HSE06 hybrid DFT gives Ca substituting for Si (CaSi) in sinoite (disilicon dinitride oxide) (remark: this charge state isn't settled) a nearest-neighbour Ca–O distance, charge state -1 of 2.05 angstrom, an off-center displacement of Ca (charge state -1) of 1.81 angstrom, a nearest-neighbour Ca–O distance, charge state -2 of 2.05 angstrom and an off-center displacement of Ca (charge state -2) of 0.44 angstrom.
DD-RSH-CAM predicts that Ca substituting for Dy (CaDy) in bixbyite dysprosium(III) oxide (on the 8a site with 6 O neighbours at a mean 2.28 Å) has a nearest-neighbour Ca–O distance, charge state +2 of 2.19 angstrom, an off-center displacement of Ca (charge state +2) of 0.39 angstrom, a nearest-neighbour Ca–O distance, charge state +1 of 2.20 angstrom, an off-center displacement of Ca (charge state +1) of 0.33 angstrom, a nearest-neighbour Ca–O distance, charge state 0 of 2.25 angstrom and an off-center displacement of Ca (charge state 0) of 0.11 angstrom.
HSE06 hybrid DFT gives Ca substituting for Cu (CaCu) in Cu2O (dicopper oxide) in Pn-3m a nearest-neighbour Ca–O distance, charge state +1 of 2.19 angstrom, an off-center displacement of Ca (charge state +1) of 1.02 angstrom, a nearest-neighbour Ca–O distance, charge state 0 of 2.18 angstrom and an off-center displacement of Ca (charge state 0) of 1.01 angstrom.
HSE06 hybrid DFT gives Ca on Sr's site in Aurivillius-phase SrBi2Ta2O9 in Cmc21 (remark: this charge state isn't settled) a nearest-neighbour Ca–O distance, charge state +2 of 2.33 angstrom, an off-center displacement of Ca (charge state +2) of 0.30 angstrom, a nearest-neighbour Ca–O distance, charge state 0 of 2.46 angstrom and an off-center displacement of Ca (charge state 0) of 0.11 angstrom.
HSE06 hybrid DFT gives Ca substituting for Ga (CaGa) in beta-gallia in C2/m (on the 4i site with 6 O neighbours at a mean 2.00 Å) a nearest-neighbour Ca–O distance, charge state +1 of 2.09 angstrom, an off-center displacement of Ca (charge state +1) of 0.15 angstrom, a nearest-neighbour Ca–O distance, charge state 0 of 2.18 angstrom, an off-center displacement of Ca (charge state 0) of 0.10 angstrom, a nearest-neighbour Ca–O distance, charge state -1 of 2.14 angstrom and an off-center displacement of Ca (charge state -1) of 0.09 angstrom.
r2SCAN meta-GGA gives Ca substituting for Sn (CaSn) in rutile stannic oxide a nearest-neighbour Ca–O distance, charge state 0 of 2.12 angstrom, an off-center displacement of Ca (charge state 0) of 0.33 angstrom, a nearest-neighbour Ca–O distance, charge state -1 of 2.19 angstrom, an off-center displacement of Ca (charge state -1) of 0.08 angstrom, a nearest-neighbour Ca–O distance, charge state -2 of 2.20 angstrom and an off-center displacement of Ca (charge state -2) of 0.00 angstrom.
r2SCAN meta-GGA predicts that Ca substituting for Si (CaSi) in α-quartz silicon dioxide in P3221 (remark: this charge state isn't settled) has a nearest-neighbour Ca–O distance, charge state 0 of 2.15 angstrom, an off-center displacement of Ca (charge state 0) of 1.53 angstrom, a nearest-neighbour Ca–O distance, charge state -1 of 2.08 angstrom, an off-center displacement of Ca (charge state -1) of 0.58 angstrom, a nearest-neighbour Ca–O distance, charge state -2 of 2.14 angstrom and an off-center displacement of Ca (charge state -2) of 0.29 angstrom.